Simulation summary

compound  space group  case  functional  remark  result
rutile magnesium fluoride  P4_2/mnm, no. 136  B on the F site  DD-RSH-CAM  this charge state isn't settled  d_min(B–F), q = +4 1.35 angstrom; off-center displacement of B (charge state +4) 1.77 angstrom; d_min(B–F), q = +2 1.45 angstrom; off-center displacement of B (charge state +2) 1.67 angstrom; d_min(B–Mg), q = 0 2.23 angstrom; off-center displacement of B (charge state 0) 0.11 angstrom
fluorite calcium fluoride  -  B on the F site  HSE06 hybrid DFT  this charge state isn't settled  d_min(B–F), q = 0 1.57 angstrom; off-center displacement of B (charge state 0) 0.59 angstrom; d_min(B–Ca), q = -2 2.33 angstrom; off-center displacement of B (charge state -2) 0.46 angstrom; d_min(B–Ca), q = -4 2.37 angstrom; off-center displacement of B (charge state -4) 0.95 angstrom
alpha-aluminum fluoride  -  B on the Al site  DD-RSH-CAM  -  d_min(B–F), q = +2 1.35 angstrom; off-center displacement of B (charge state +2) 0.76 angstrom; d_min(B–F), q = +1 1.33 angstrom; off-center displacement of B (charge state +1) 0.70 angstrom; d_min(B–F), q = 0 1.34 angstrom; off-center displacement of B (charge state 0) 0.64 angstrom